Computed values

crystal; case; method; remark; anion switching displacement relative to the cations (mean) [Å]; effective anion charge averaged over the switching path [e]
Al,Ge-codoped polar orthorhombic (Pca2_1) HfO2 with Al on 12.5% and Ge on 6.25% of the cation sites and compensating vacancies on 3.12% of the O sites; stress-free, one quasi-random Hf26Al4Ge2O62 cell, uniform polarization reversal through the tetragonal structure; r2SCAN+rVV10; "the polar phase is strongly distorted; the tetragonal structure is distorted"; 0.353; -1.91
Mg and Hf co-doped wurtzite GaN (8.33% and 8.33% of cation sites, respectively); stress-free, one quasi-random Ga40Mg4Hf4N48 cell, uniform polarization reversal through the layered hexagonal structure; r2SCAN+rVV10; -; 1.238; -2.99
polar orthorhombic (Pca21) Hf0.5Zr0.5O2 with uncompensated vacancies on 1.56% of the O sites; (001) film at -2% biaxial strain, one quasi-random Hf16Zr16O63 cell, uniform polarization reversal with the polar and spacer layers swapping roles; r2SCAN+rVV10; -; 0.605; -2.06
scandium-doped Hf0.5Zr0.5O2 in the polar Pca2_1 phase, Sc on 6.25% of cation sites with compensating V_O on 1.56% of O sites; (111) film at +2% biaxial strain, one quasi-random Hf15Zr15Sc2O63 cell, uniform polarization reversal with oxygen crossing the cation planes, through Pbcm; r2SCAN+rVV10; -; 0.753; -2.02
Pca2₁ HfO2 with Y on 12.5% and Nb on 12.5% of the cation sites; stress-free, one quasi-random Hf24Y4Nb4O64 cell, uniform polarization reversal with the polar and spacer layers swapping roles; r2SCAN+rVV10; -; 0.565; -1.96
orthorhombic HfO2 (Pca21, No. 29) with 6.25% of its cations replaced by Al, one (001) cation plane being filled before the adjacent one is started, and 1.56% of its O sites left vacant to balance the charge; stress-free, Hf30Al2O63 cell, uniform polarization reversal with oxygen crossing the cation planes, through Pbcm; r2SCAN+rVV10; -; 0.726; -2.02
Pca2₁ HfO2 with Gd on 12.5% and Ta on 12.5% of the cation sites; stress-free, one quasi-random Hf24Gd4Ta4O64 cell, uniform polarization reversal with the polar and spacer layers swapping roles; r2SCAN+rVV10; -; 0.568; -1.95
polar orthorhombic (Pca21) Hf0.5Zr0.5O2 with Ce on 25% of the cation sites; stress-free, one quasi-random Hf12Zr12Ce8O64 cell, uniform polarization reversal with oxygen crossing the cation planes, through Pbcm; r2SCAN+rVV10; -; 0.834; -2.03